Formula; Space group; System; Functional; Remark; Result
(100)-oriented CrRh8 surface; I4/mmm, #139; 8.0 Å thin film; hybrid DFT (HSE06); -; density of states within about 0.2 eV of the Fermi level 0.887 states/eV per atom
Ag5AlLa6; -; (010)-oriented slab, slab thickness ca. 8 Å, Miller indices {110} in the underlying cubic lattice, Zn substitution at the outermost Ag positions; DFT (r2SCAN); doubtful; density of states within about 0.2 eV of the Fermi level 0.930 states/eV per atom
InNSr; -; (100)-oriented slab, around 10 Å in thickness, indices relative to the ordered structure's axes, outermost In exchanged for Li; DFT-PBEsol; -; density of states within about 0.2 eV of the Fermi level 0.627 states/eV per atom
(100)-oriented InPd2Th2 surface; P4/mbm, #127; 15.6 Å thin film; HSE03; -; density of states within about 0.2 eV of the Fermi level 0.713 states/eV per atom
Ag4CuIn; Amm2; (010) surface, 8.8 Å film; MS-PBEl; doubtful; density of states within about 0.2 eV of the Fermi level 0.378 states/eV per atom
(110)-oriented In4SnTe5 surface; I4/mmm, #139; 12.4 Å thin film; r²SCAN+SOC; -; density of states within about 0.2 eV of the Fermi level 0.428 states/eV per atom
AlCo2Ge2; -; (0001)-oriented slab, around 9 Å in thickness, indices relative to the ordered structure's axes, outermost Ge exchanged for Si; DFT-PBEsol; -; density of states within about 0.2 eV of the Fermi level 0.314 states/eV per atom
Sc2Ni3Si; P63/mmc; (10-10) surface, 4.3 Å film; r²SCAN+rVV10; -; density of states within about 0.2 eV of the Fermi level 0.526 states/eV per atom
BaGa2Al4; -; (110) film, about 9 Å thick (on the ordered crystal's own axes), with In for the outermost Ga; WC; doubtful; density of states within about 0.2 eV of the Fermi level 0.376 states/eV per atom
AuBaSn; P6_3/mmc, #194; -; r²SCAN+SOC; -; density of states within about 0.2 eV of the Fermi level 0.934 states/eV per atom
O4PuSr; R-3m, #166; -; LDA+U; doubtful; "density of states within about 0.2 eV of the Fermi level 0.280 states/eV per atom; spin polarisation near the Fermi level 100 %"
V4Cr; R-3m; (10-11) surface, 6.9 Å film; r²SCAN+rVV10; -; density of states within about 0.2 eV of the Fermi level 1.242 states/eV per atom
(100)-oriented HfMgPt2Sr surface; I-4m2, #119; 6.5 Å thin film; DFT (LDA); -; density of states within about 0.2 eV of the Fermi level 0.493 states/eV per atom
Fe3Ga2; R-3m, #166; -; DFT (r2SCAN); -; "density of states within about 0.2 eV of the Fermi level 0.586 states/eV per atom; spin polarisation near the Fermi level -50.89 %; largest spin moment on one atom 2.572 μB"
ZrPd2Sb; P63/mmc; (10-10) surface, 7.7 Å film; hybrid DFT (HSE06); -; density of states within about 0.2 eV of the Fermi level 0.338 states/eV per atom
HfS2Se2Ti; Pm, #6; 2D form, thickness of 2 layers; rev-vdW-DF2; -; density of states within about 0.2 eV of the Fermi level 0.116 states/eV per atom
(110)-oriented Ag4Zr surface; I4/m, #87; 13.9 Å thin film; DFT-PBEsol; -; density of states within about 0.2 eV of the Fermi level 0.415 states/eV per atom
(10-11)-oriented AlFe3 surface; P6_3/mmc, #194; 9.0 Å thin film; DFT (LDA); -; "density of states within about 0.2 eV of the Fermi level 0.876 states/eV per atom; spin polarisation near the Fermi level -49.31 %; largest spin moment on one atom 2.799 μB"
(100)-oriented As2Fe4Y surface; P4_2/mnm, #136; 3.6 Å thin film; PBEsol+SOC; -; "density of states within about 0.2 eV of the Fermi level 0.894 states/eV per atom; largest spin moment on one atom 2.437 μB; largest orbital moment on one atom, in size 0.067 μB"
(001)-oriented Ni2Sc2Zr3 surface; C2/m, #12; 15.0 Å thin film; hybrid DFT (HSE06); -; density of states within about 0.2 eV of the Fermi level 0.610 states/eV per atom
(0001)-oriented In4Rh3 surface; R-3m, #166; 21.7 Å thin film; LDA (VWN); -; density of states within about 0.2 eV of the Fermi level 0.495 states/eV per atom
(100)-oriented Ag3Mg4 surface; I4/mmm, #139; 8.3 Å thin film; HISS; -; density of states within about 0.2 eV of the Fermi level 0.297 states/eV per atom
CrLiSe2; -; (11-20)-oriented slab, slab thickness ca. 7 Å, Miller indices {110} in the underlying cubic lattice, K substitution at the outermost Li positions; WC; -; "density of states within about 0.2 eV of the Fermi level 0.355 states/eV per atom; spin polarisation near the Fermi level 100 %; largest spin moment on one atom 3.152 μB"
AuInLa; -; (001)-oriented slab, ca. 12 Å thick, in the ordered crystal's own setting; AM05; -; density of states within about 0.2 eV of the Fermi level 0.754 states/eV per atom
PtRh; P4/nmm, #129; -; DFT (LDA); -; "density of states within about 0.2 eV of the Fermi level 1.577 states/eV per atom; mean Fermi velocity 3.535 10⁵ m/s"
(010)-oriented Au4CuGa surface; Cmmm, #65; 21.7 Å thin film; DFT (r2SCAN); doubtful; density of states within about 0.2 eV of the Fermi level 0.250 states/eV per atom
(001)-oriented Ag4Se5Sn surface; I4/m, #87; 8.2 Å thin film; DFT (r2SCAN); -; density of states within about 0.2 eV of the Fermi level 0.548 states/eV per atom
(101)-oriented Nb2Rh surface; I4/mcm, #140; 8.0 Å thin film; r²SCAN+SOC; -; density of states within about 0.2 eV of the Fermi level 1.135 states/eV per atom
NaO3; Imm2; -; PBEsol+D3(BJ); -; "density of states within about 0.2 eV of the Fermi level 0.344 states/eV per atom; mean Fermi velocity 2.186 10⁵ m/s"
(010)-oriented PdPtSe3Te surface; Pc, #7; 12.0 Å thin film; DFT-PBEsol; -; density of states within about 0.2 eV of the Fermi level 0.343 states/eV per atom
HfZr3S6; C2/m; -; DFT (r2SCAN); -; density of states within about 0.2 eV of the Fermi level 0.460 states/eV per atom
(110)-oriented AgScZn2 surface; F-43m, #216; 11.3 Å thin film; HSE03; doubtful; density of states within about 0.2 eV of the Fermi level 0.431 states/eV per atom